Calculated properties

DFT-PBEsol gives Au1 Ni7 in Fm-3m a density of states within about 0.2 eV of the Fermi level of 1.680 states/eV per atom, a spin polarisation near the Fermi level of -80.37 %, a shear modulus (Hill average) of 92.48 GPa, a Young's modulus (Hill average) of 243.3 GPa, an elastic constant C11 of 295.7 GPa and an elastic constant C12 of 181.7 GPa.

DFT-PBEsol gives Fe2Ni2O in Cmmm a density of states within about 0.2 eV of the Fermi level of 0.699 states/eV per atom, a spin polarisation near the Fermi level of -52.41 % and a largest spin moment on one atom of 2.896 μB.

DFT (LDA) gives Cd3 Tl1 in R-3m a density of states within about 0.2 eV of the Fermi level of 0.339 states/eV per atom.

rSCAN gives Cd2 Pt1 Zn1 in P4/mmm a density of states within about 0.2 eV of the Fermi level of 0.323 states/eV per atom and a mean Fermi velocity of 10.29 10⁵ m/s.

DFT-PBE predicts that TaN in P63/mmc has a density of states within about 0.2 eV of the Fermi level of 0.170 states/eV per atom and a mean Fermi velocity of 4.078 10⁵ m/s.

DFT-PBE gives C2 Pb1 Si2 Sn1 in P3m1 a density of states within about 0.2 eV of the Fermi level of 0.287 states/eV per atom.

DFT-PBEsol predicts that RuSi2 in Fm-3m has a density of states within about 0.2 eV of the Fermi level of 0.746 states/eV per atom and a mean Fermi velocity of 5.586 10⁵ m/s.

TPSS gives Ag3 Cu3 Pb2 in Pmm2 a density of states within about 0.2 eV of the Fermi level of 0.273 states/eV per atom.

DFT (LDA) predicts that Al1 Fe1 Pd1 Rh1 in Pmmm (remark: not the ground state) has a density of states within about 0.2 eV of the Fermi level of 0.967 states/eV per atom, a mean Fermi velocity of 2.654 10⁵ m/s, a spin polarisation near the Fermi level of -62.86 % and a largest spin moment on one atom of 2.915 μB.

DFT (LDA) gives Hf2 N4 Ti1 Zr1 in Cm (ε_biax = -1.5% in the (001) plane) a density of states within about 0.2 eV of the Fermi level of 0.340 states/eV per atom, an energy relative to the unstrained cell of 9.432 meV/atom and a mean in-plane stress, positive in tension of -9.352 GPa.

MS2 predicts that Cu1 Sn2 in Fm-3m (remark: doubtful) has a density of states within about 0.2 eV of the Fermi level of 0.440 states/eV per atom and a mean Fermi velocity of 11.55 10⁵ m/s.

MS2 gives Ga3N2Sb in P3m1 (+2.25% biaxial strain in the (0001) plane) (remark: doubtful: the k-mesh, or the interpolation on it, may be too coarse) a density of states within about 0.2 eV of the Fermi level of 0.186 states/eV per atom.

DFT-PBEsol gives fluorite-type CoSi2 in Fm-3m (+2.4% biaxial strain in the (001) plane) a density of states within about 0.2 eV of the Fermi level of 0.355 states/eV per atom, a mean Fermi velocity of 7.148 10⁵ m/s, an energy relative to the unstrained cell of 9.663 meV/atom and a mean in-plane stress, positive in tension of 5.317 GPa.

LAK gives LaTiO2S in P4/mmm a density of states within about 0.2 eV of the Fermi level of 0.372 states/eV per atom.

DFT-PBEsol gives Cu3Au-type Pt3Zn a density of states within about 0.2 eV of the Fermi level of 0.914 states/eV per atom.

DFT-PBEsol predicts that WHfO4 in Cmmm (at 8 GPa) has a density of states within about 0.2 eV of the Fermi level of 0.668 states/eV per atom.

DFT-PBEsol predicts that TlSrHg2 in Fm-3m has a density of states within about 0.2 eV of the Fermi level of 0.505 states/eV per atom and a mean Fermi velocity of 8.796 10⁵ m/s.

r2SCAN+D3(BJ) predicts that Mo1 S2 Se2 Ta1 in P-6m2 (ε_biax = +2.4% in the (0001) plane) has a density of states within about 0.2 eV of the Fermi level of 0.429 states/eV per atom, an energy relative to the unstrained cell of 17.54 meV/atom and a mean in-plane stress, positive in tension of 5.576 GPa.

DFT-r2SCAN predicts that CrNiTe2 in P-3m1 (remark: doubtful) has a density of states within about 0.2 eV of the Fermi level of 0.446 states/eV per atom, a mean Fermi velocity of 4.255 10⁵ m/s, a spin polarisation near the Fermi level of 42.36 % and a largest spin moment on one atom of 3.264 μB.

DFT-PBEsol predicts that Mo1 N2 W1 in Pmm2 has a density of states within about 0.2 eV of the Fermi level of 0.528 states/eV per atom and a mean Fermi velocity of 5.399 10⁵ m/s.

DFT-r2SCAN predicts that Fe1 In1 O3 in Pm-3m has a density of states within about 0.2 eV of the Fermi level of 0.435 states/eV per atom, a spin polarisation near the Fermi level of -36.67 % and a largest spin moment on one atom of 3.052 μB.

DFT-PBE predicts that cubic perovskite SrCoO3 in Pm-3m (ε_biax = -3% in the (001) plane) has a density of states within about 0.2 eV of the Fermi level of 0.610 states/eV per atom, a spin polarisation near the Fermi level of -73.81 % and a largest spin moment on one atom of 1.865 μB. Experiment gives unstrained SrCoO3 (cubic perovskite, Pm-3m) an ordered moment of 2.1 μB (polycrystal, for Co, electrochemical synthesis).

DFT-PBEsol gives CrFeB2 in Pmc21 a density of states within about 0.2 eV of the Fermi level of 0.741 states/eV per atom, a spin polarisation near the Fermi level of -10.60 % and a largest spin moment on one atom of 1.409 μB.

PBE+D3(BJ) gives Au2 Hg1 In1 Sn1 in P-6m2 a density of states within about 0.2 eV of the Fermi level of 0.395 states/eV per atom.